DFT results

CdZn3Te4 (Cm), (010) surface, 10.9 Å film | HISS+SOC | CBM depth below vacuum: 3.22 eV
P1 S4 Sb1 (110) (C222_1, orthorhombic), 10.9-Å-thick slab | GGA-PBEsol (remark: doubtful: the cells may differ in a second way, such as a distortion that only some of them made, so their differences needn't come from the stated change) | CBM depth below vacuum: 4.27 eV
SrThBr6, S substituting for Br (next to 2 Th) in a sheet, 1 in 24 | HSE | CBM depth below vacuum: 5.72 eV
Al4 As3 In1 P2 (010) (Cm, monoclinic), 6.0-Å-thick slab | LDA | CBM depth below vacuum: 5.05 eV